DFT results

interstitial oxygen at the Σ3 (112)[1-10] symmetric tilt grain boundary in NiAl with the CsCl structure, with 1.24 solute atoms per square nanometre by PBEsol (remark: not checked against measurements) → segregation energy at the most favorable site relative to the corresponding bulk NiAl site, negative if segregating -0.95 eV